DFT results

When MgZn$_{4}$S$_{2}$O$_{3}$ in Cm is calculated with r2SCAN, the average high-frequency dielectric constant is 4.699 and the long-wavelength refractive index n$_{∞}$ averaged over polarisation directions is 2.168.

When Ca substituting for Ba in BaSrPt2As2 in P-3m1 (1 in 4) is calculated with PBE (remark: doubtful), the D(E) averaged from about 0.4 eV below to about 0.4 eV above E$_{F}$ is 0.473 states/eV per atom.

We ran PW91 on the (100) surface of In3P2Sb in I-4m2 (4.3 Å film) and found that its ionisation energy is 4.74 eV.

We ran LDA on a Li-on-Cu substitution in MoIrCuAl$_{6}$ in Cm (1 in 4) and found that its a-axis lattice constant is 5.666 Å, its b is 5.662 Å, its lattice parameter c is 9.740 Å, its average bond length at the dopant site (8 nearest neighbors) is 2.583 Å and its relative change in volume per atom is 0.859 %.

When Co$_{3}$Au(111) surface in Pm$\bar{3}$m (8.4 Å film) is calculated with EAM (force field), the surface formation energy is 1.59 J/m^2.

When the (110) surface of zinc-blende GaAs in F-43m (16.3 Å film) is calculated with r2SCAN, the ionisation energy is 5.19 eV. In experiments on the (110) surface of GaAs (F-43m), the ionisation energy is 5.47 eV ((110) face, 300 K, photoelectric threshold).

We ran rSCAN on C substituting for N in wurtzite AlN in P63mc (1 in 18) (remark: doubtful: it includes the strain energy of another functional's geometry) and found that its energy of substitution is 5.13 eV.

When a Cl-on-Te substitution in ordered InTe$_{0.25}$Se$_{0.25}$S$_{0.5}$ in P3m1 (1 in 4) is calculated with PET-OMat-S (machine-learned potential) (remark: doubtful: it includes the strain energy of another functional's geometry), the energy of substitution is -1.01 eV.

When a Cl-on-Se substitution (site 1 of 4) in MoSeTe in Pm (1 in 8) is calculated with rev-vdW-DF2, the D(E) averaged from about 0.4 eV below to about 0.4 eV above E$_{F}$ is 0.345 states/eV per atom.

When a substitutional bismuth impurity at the vanadium site in WVS3Se in P3m1, trigonal (sublattice concentration 1/4) is calculated with rVV10, the D(E) averaged from about 0.4 eV below to about 0.4 eV above E$_{F}$ is 0.352 states/eV per atom, the degree of spin polarisation around E$_{F}$ is 6.75 %, the net μ$_{spin}$ per cell is 1.894 μB and the largest local magnetic moment (spin contribution) is 0.600 μB.

We ran rev-vdW-DF2 on GeSb$_{2}$STe$_{3}$ in R3m and found that its a-axis lattice constant is 4.188 Å and its lattice parameter c is 39.88 Å.

We ran MACE-MPA-0 (machine-learned potential) on a Ge-on-N substitution (site 2 of 6) in ordered In$_{0.5}$Sc$_{0.5}$N in Cm (1 in 18) and found that its energy of substitution is 2.62 eV.

We ran MACE-MPA-0 (machine-learned potential) on ordered YSc$_{0.5}$Al$_{2.5}$N$_{4}$ in P1 and found that its isotropic shear modulus μ (Hill approximation) is 66.96 GPa, its Young's modulus E in the Hill approximation is 157.6 GPa, its frequency of the highest optical mode at Γ in the computed cell is 689.3 cm-1, its YSc$_{3}$N$_{4}$–YAl$_{3}$N$_{4}$ mixing energy (C2/m endmembers as reference) is 29.15 meV per atom, its Poisson's ratio (Voigt–Reuss–Hill average) is 0.177 and its longitudinal sound velocity v$_{l}$ (polycrystalline) is 6.367 km/s.

When a F-on-S substitution (next to 6 Pb) in Pb$_{2}$SnS$_{2}$Te in P3m1 (1 in 8) is calculated with RPBE (remark: doubtful: it includes the strain energy of another functional's geometry), the energy of substitution is -1.64 eV.

We ran PBE on W$_{2}$TiVO$_{8}$(010) surface in Cmmm (3.4 Å film) (remark: doubtful) and found that its WF is 4.82 eV.

When a neutral Si vacancy (site 3 of 4) in HfTiSi4 in Amm2 (30-atom cell) is calculated with PBE, the D(E) averaged from about 0.4 eV below to about 0.4 eV above E$_{F}$ is 0.293 states/eV per atom.